trigonal Al<sub>3</sub>PAs<sub>2</sub> in P3m1, under +4.5% shear between [11-20] and [0001] by DFT (LDA) -> direction-averaged hole mass m<sub>h</sub> (harmonic mean) 0.284 m₀, energy relative to the unstrained structure 5.166 meV per atom, τ 1.710 GPa
monoclinic CdPbSe<sub>2</sub> in Cm by r²SCAN+rVV10 -> direction-averaged hole mass m<sub>h</sub> (harmonic mean) 0.734 m₀
trigonal ScInCu<sub>2</sub>O<sub>4</sub> in P-31m, under uniaxial strain of +1.5% in the [0001] direction by DFT-PBE -> direction-averaged hole mass m<sub>h</sub> (harmonic mean) 2.703 m₀, energy relative to the unstrained structure 2.296 meV per atom, uniaxial stress (tension positive) 3.654 GPa
CdHgPBr in Pmm2, at 8 GPa by DFT-PBEsol -> direction-averaged hole mass m<sub>h</sub> (harmonic mean) 1.072 m₀
HfTi3O8 in P2/m, -1.5% biaxial strain in the (100) plane, other dimensions held by PBE+U -> direction-averaged hole mass m<sub>h</sub> (harmonic mean) 2.116 m₀
trigonal WMo<sub>2</sub>S<sub>5</sub>Se in P3m1 by DFT (LDA) -> direction-averaged hole mass m<sub>h</sub> (harmonic mean) 0.743 m₀
trigonal HgPbSeTe in P3m1 by GLLB-SC -> direction-averaged hole mass m<sub>h</sub> (harmonic mean) 0.360 m₀
trigonal ordered Cs<sub>0.5</sub>Li<sub>1.5</sub>S in P-3m1, biaxially strained by +2% in the (0001) plane by DFT-PBE -> direction-averaged hole mass m<sub>h</sub> (harmonic mean) 2.959 m₀